{"compound": "Ti0.75Zn0.25NiSb", "space_group": "F-43m", "system": "random alloy", "method": "r2SCAN", "mean absolute spin magnetic moment within Ti atomic spheres [μ_B]": 0.16}
{"compound": "VGaO3", "space_group": "C2/c", "system": "statistically disordered mixed crystal", "method": "r2SCAN+U", "mean absolute spin magnetic moment within V atomic spheres [μ_B]": 1.49}
{"compound": "Gd1.833Y1.167GaO6", "space_group": "Cmc21", "system": "random alloy", "method": "r2SCAN", "mean absolute spin magnetic moment within Gd atomic spheres [μ_B]": 6.84}
{"compound": "Ba2LaRu0.5Bi0.5O6", "space_group": "P-1", "system": "statistically disordered mixed crystal", "method": "r2SCAN", "mean absolute spin magnetic moment within Ru atomic spheres [μ_B]": 1.63, "mean absolute spin magnetic moment within O atomic spheres [μ_B]": 0.05}